Computed values

Crystal	System	Theory	Remark	s-projected atomic spin population (PAW sphere) [electrons]	p-electron spin moment of the atom within its PAW sphere [electrons]
amorphous InGaZnO4 quenched at 3 K/ps	O atom (neighbours Ga at 1.84 Å (which has 3 O), Zn at 1.93 Å (4 O), In at 2.10 Å (6 O); 3.04 Å from the defect) at an O vacancy (charge +1; the missing O was bonded to 2 Ga and 1 Zn; nearest metals Ga at 1.6 Å, Zn at 1.7 Å, Ga at 2.1 Å, Zn at 3.6 Å and Zn at 3.6 Å)	HSE06 on r2SCAN geometries	a learned potential made the glass; this form is never the stable one in HSE06	0.005	0.053